Computed values

crystal & symmetry & case & functional & remark & result \\
\hline
amorphous HfO2 with 6.7 OH per nm² & - & reaction O-[C3H9Si]* + HfCp2Me2 → O-Hf(C5H5)2Me* + [C3H9Si]Me (HfCp2Me2 = bis(cyclopentadienyl)dimethylhafnium) at a full inhibitor layer of (dimethylamino)trimethylsilane (bound by SiMe3(NMe2) + H* → SiC3H9* + C2H7N; 2.5 per nm²), 1.19 nm² cell & rev-vdW-DF2//r2SCAN+rVV10 & not checked against measurements; from a constrained structure, not a true saddle; one patch of a glass that a learned potential made & transition-state energy (relative to the separated reactants) 3.12 eV; activation barrier (from the adsorbed state) 3.78 eV \\
O in fcc Rh (at the Σ5 (001) twist GB) & - & 1.38 solute atoms/nm² & DFT-r2SCAN & this method missed its lab check & segregation energy from its most stable site in bulk Rh (negative if bound) (most stable site) -1.05 eV \\
an isolated pair of neutral Br and Sn atoms & - & lowest electronic state found, relative to the separate atoms & scalar-relativistic r2SCAN & not checked against measurements & interaction energy (1.3 Å apart) 57.55 eV; interaction energy (1.4 Å apart) 37.98 eV; interaction energy (1.5 Å apart) 24.53 eV; interaction energy (1.6 Å apart) 15.22 eV; interaction energy (1.8 Å apart) 4.342 eV; interaction energy (2 Å apart) -0.683 eV \\
I–H bond scission in adsorbed HI on Mo(110) with an I precoverage of 6.2 × 10^14 cm⁻² & - & 1.12 nm² surface supercell & rev-vdW-DF2 & - & I-H distance in the transition state (breaking bond) 1.79 Å; magnitude of the transition state's imaginary frequency (rigid slab) 368 cm-1; net Bader charge on the adsorbate in the transition state -0.12 e; zero-point correction to the forward barrier -0.05 eV \\
Au monomer on W(110) & - & unreacted on the surface & RPBE & the same calculation in r2SCAN+rVV10 missed its lab check & binding energy against the free atom (positive if bound) 3.18 eV \\
atomic Cl adsorbed on Si/Ti-terminated C54-TiSi2(131) (axes a < b < c) & - & - & rev-vdW-DF2 & - & shortest bond from adsorbate Cl to surface Ti 2.23 Å \\
the gas-phase dissociative ionization e⁻ + Si(vinyl)Cl → SiCl + C2H3⁺ + 2 e⁻ & - & - & r2SCAN-D4//ωB97X-D3(BJ) & not checked against measurements & thermochemical threshold energy at 0 K 12.11 eV \\
the gas-phase protolysis Al(CH3)2Cl + HI → Al(CH3)2I + HCl & - & - & transition-state theory with Eckart tunneling on r2SCAN-D4//ωB97X-D3(BJ) & the same calculation in ωB97M-V missed its lab check on rates & log10 of the rate constant in cm³ molecule⁻¹ s⁻¹ (100 °C, high-pressure limit) -11.7; log10 of the rate constant in cm³ molecule⁻¹ s⁻¹ (200 °C, high-pressure limit) -11.8; log10 of the rate constant in cm³ molecule⁻¹ s⁻¹ (300 °C, high-pressure limit) -12.0; log10 of the rate constant in cm³ molecule⁻¹ s⁻¹ (400 °C, high-pressure limit) -12.1 \\
Pca2_1 Hf0.5Zr0.5O2 (011) slab in vacuum (8 cation layers) & - & polarization along the c axis, alternating Hf/Zr layers, coverage of 3 NH3 per 37 Å² on each surface & PBEsol on r2SCAN+rVV10 geometries & not checked against measurements; includes the effect of the field from its faces' net charge; rough, as the bare film leaves this phase & energy change from the bare film (per NH3 taken up, negative if favorable) -0.679 eV \\
clean (100) facet of Cu & - & aniline adsorbed, 1.01 nm² surface unit cell & transition-state theory on r2SCAN+rVV10 & - & Arrhenius activation energy of molecular desorption (250 °C) 1.37 eV; log10 of the prefactor of molecular desorption in s⁻¹ (250 °C) 17.7; log10 of the rate constant of molecular desorption in s⁻¹ (150 °C) 1.3; log10 of the rate constant of molecular desorption in s⁻¹ (250 °C) 4.4; log10 of the rate constant of molecular desorption in s⁻¹ (350 °C) 6.6; log10 of the rate constant of molecular desorption in s⁻¹ (450 °C) 8.0 \\
gaseous BeO & - & name: beryllium monoxide & ωB97X-D3(BJ) & - & zero-point energy 0.097 eV; harmonic wavenumber 1562 cm-1 \\
amorphous InGaZnO4 of low density (4.75 g/cm³) & - & O atom (neighbours Ga at 1.88 Å (which has 4 O), Ga at 1.91 Å (4 O), In at 2.29 Å (5 O); 2.28 Å from the defect) at an O vacancy (charge +2; the missing O was bonded to 2 In and 1 Ga; nearest metals In at 1.9 Å, In at 2.5 Å, Ga at 2.7 Å, Ga at 3.4 Å and In at 3.8 Å) & LAK ΔSCF on r2SCAN geometries & not checked against measurements; a learned potential made the glass; without the cell's charged background, about 0.2 eV higher per unit of positive charge & core-level O 1s binding-energy shift (relative to its element's mean in the defect-free film) 0.62 eV \\
the reaction Al(Me-amd)(CH3)* → Al(CH3)* + Me-amd* on Ni(111) & - & Me-amd: N,N'-dimethylacetamidinate & r2SCAN+rVV10//rev-vdW-DF2 & this method puts whole depositions too far uphill & reaction energy (each species adsorbed separately) 0.11 eV \\
gas-phase reaction Zn(iPr-amd)(C2H5) → Zn(C2H5) + iPr-amd & - & iPr-amd: N,N'-diisopropylacetamidinate & a collision-limit estimate on r2SCAN-D4//PBE0-D3(BJ) with Lindemann falloff & not checked against measurements & log10 of an upper bound on the rate constant in s⁻¹ (300 °C, in 100 Pa of N2) -10.7 \\
single Co adatom on Al(1 ML, pseudomorphic)/Ru(0001) & - & - & r2SCAN+rVV10 & functionals disagree on its spin; the added element's arrangement is assumed & distance to the nearest Al atom (at its lowest site) 2.34 Å; height above the clean surface's outermost atom (at its lowest site) 1.68 Å; magnitude of its Hirshfeld spin moment (at its lowest site) 1.60 μB \\
wurtzite GaN with 4.17% Gd on the cation sublattice & - & 0 GPa, Ga46Gd2N48 quasirandom supercell, single configuration & r2SCAN+rVV10 & - & mean Bader charge of Ga 1.66 e; mean Bader charge of Gd 1.90 e; mean Bader charge of N -1.67 e \\
the gas-phase dissociative ionization e⁻ + BCl(NH3) → BCl⁺ + NH3 + 2 e⁻ & - & - & PBE0-D3(BJ)//ωB97X-D3(BJ) & not checked against measurements & thermochemical threshold energy at 0 K 10.08 eV \\
silica & P3121, no. 152 & α-quartz phase, tensile loading in the [2-1-10] direction, remaining stresses relaxed to zero & DFT-r2SCAN & - & transverse strain (along [01-10], at 30% tensile strain) -0.8 %; transverse strain (along [01-10], at 32.5% tensile strain) -0.7 % \\
one W atom on free-standing pristine graphene sheet under 2% biaxial tension & - & - & HSE06+rVV10 on r2SCAN+rVV10 geometries & the same calculation in r2SCAN+rVV10 missed its lab check & binding energy (at its deepest site, against the free atom, positive if bound) 0.67 eV; energy relative to the free atom (at the transition state for passing through) 4.56 eV \\
zinc-blende boron phosphide & F-43m, no. 216 & S substituting for P, defect charge +1, concentration 1e20 cm⁻³, carrier-phonon scattering not included & r2SCAN + T-matrix and Boltzmann transport & this method missed its lab check on dopants that give free carriers & reduction of the lattice thermal conductivity at 300 K 5.0 %; added thermal resistivity at 300 K 0.11 m K/kW \\
amorphous multicomponent oxide with In, Ga and Zn cations in a mole ratio of 1:2:1 & - & Zn atom (neighbours O at 1.91, 1.97, 2.05 and 2.12 Å; nearest metal In at 3.04 Å; 2.04 Å from the defect) at an O vacancy (charge +1; the missing O was bonded to 2 Ga and 1 Zn; nearest metals Ga at 1.7 Å, Zn at 2.0 Å, Ga at 2.6 Å, Zn at 3.4 Å and Ga at 3.5 Å) & LAK on r2SCAN geometries & not checked against measurements; a learned potential made the glass; the isotropic part lacks core polarization; this form is never the stable one in HSE06 & isotropic ⁶⁷Zn hyperfine coupling 0.3 MHz; principal ⁶⁷Zn hyperfine value (smallest in size) 0.0 MHz; principal ⁶⁷Zn hyperfine value (middle in size) -4.2 MHz; principal ⁶⁷Zn hyperfine value (largest in size) 5.0 MHz \\
a-Ta2O5 with a surface OH coverage of 4.7 per nm² & - & reaction pyridine → C5H5N(H)* (in which the surface's O-H bond parts, with what it took from the surface in brackets), 1.27 nm² surface unit cell & HSE06-D3(BJ)//r2SCAN+rVV10 & not checked against measurements; one patch of a glass that a learned potential made; the product isn't quite the equation's; the slab has a lower form & reaction energy (from the separated reactants to the adsorbed products) -1.30 eV \\
gaseous Ta(NMe2)3 & - & name: tris(dimethylamido)tantalum & ωB97X-D3(BJ) & - & Hirshfeld charge on the Ta atom 0.28 e; Hirshfeld charge on each dimethylamido ligand -0.09 e \\
elementary step AlI3* + * → AlI2* + I* on Al3Ti(110) with Al termination & - & - & harmonic transition-state theory on optB88-vdW//rev-vdW-DF2 & the same calculation in rev-vdW-DF2 missed its lab check on barriers; it probably has a faster way to split & log10 of the forward rate constant in s⁻¹ (200 °C) 12.2; log10 of the forward rate constant in s⁻¹ (300 °C) 12.2; log10 of the forward rate constant in s⁻¹ (400 °C) 12.2; log10 of the backward rate constant in s⁻¹ (300 °C, per site at unit coverages) 11.8; log10 of the reaction probability per collision from the gas (300 °C) 0.0 \\
β-silicon nitride & P63/m, no. 176 & Y substituting for Si, lowest-energy configuration for each charge state & DFT-r2SCAN & the supercell may bias an open shell's anisotropy; not checked against measurements & slope of the formation energy with tensile biaxial strain in the (001) plane (charge +1, Fermi level at the valence band top) -342 meV/%; slope of the formation energy with tensile strain under uniaxial stress along [100] (charge +1, Fermi level at the valence band top, minimum over orientations) -272 meV/%; slope of the formation energy with tensile strain under uniaxial stress along [100] (charge +1, Fermi level at the valence band top, maximum over orientations) 78 meV/% \\
interstitial H near the interface of Si4O5N2 on Si(001) & - & 0.5 Å into the Si from interface 2, bonded to 1 N at charge +1, bonded to 1 Si at charge -1 & TASK & one site in one model; its depth differs with its charge; the same calculation in HSE06 missed its lab check & transition level above valence band of Si (+1/-1) 0.75 eV \\
gas-phase reaction Mo(O)H4 → Mo(O)H3 + H & - & - & a collision-limit estimate on r2SCAN-D4//PBE0-D3(BJ) & not checked against measurements; a structure keeps a stray imaginary mode & log10 of an upper bound on the high-pressure rate constant in s⁻¹ (200 °C) -11.2; log10 of an upper bound on the high-pressure rate constant in s⁻¹ (300 °C) -6.2; log10 of an upper bound on the high-pressure rate constant in s⁻¹ (400 °C) -2.7 \\
gaseous SeOF4 & - & name: tetrafluorooxoselenium & CCSD(T)//ωB97X-D3(BJ) & not checked against measurements & vertical ionization energy 13.30 eV; adiabatic ionization energy 12.27 eV; vertical electron affinity 1.34 eV; anion vertical detachment energy 5.12 eV \\
amorphous In-Zn-O with In:Zn = 1:5 & - & Zn atom (bonded to 4 O; 3.99 Å from the defect) at an O vacancy (charge +2; the missing O was bonded to 4 Zn; nearest metals Zn at 2.1 Å, Zn at 2.5 Å, Zn at 2.6 Å, Zn at 2.7 Å and Zn at 3.7 Å) & HSE06 on r2SCAN geometries & such values missed their lab check; a learned potential made the glass; includes a lasting rearrangement of the glass & quadrupole coupling C_Q of ⁶⁷Zn -26.3 MHz \\
gas-phase ion-pair formation e⁻ + AlMe(NEtMe) → AlMe⁺ + NEtMe⁻ + e⁻ & - & - & ωB97M-V//ωB97X-D3(BJ) & not checked against measurements & thermochemical threshold energy at 0 K 9.35 eV \\
reaction Mo((CH3)3CN)2(N(CH3)2)(NH3)* → Mo((CH3)3CN)2(HN(CH3)2)(NH2)* on Mo/N-terminated β-Mo2N(001) & - & - & r2SCAN+rVV10//rev-vdW-DF2 & this method puts whole depositions too far uphill; the program warned about an electronic state & reaction energy (each species adsorbed separately) -0.13 eV \\
one Mg atom on a free-standing octahedral (1T) SnS2 monolayer missing one S atom from its upper face & - & - & rev-vdW-DF2 on r2SCAN+rVV10 geometries & the same calculation in r2SCAN+rVV10 missed its lab check & energy relative to the free atom (at the transition state for passing through) -1.46 eV; energy relative to an adatom on the pristine sheet (at the transition state for passing through) 0.68 eV \\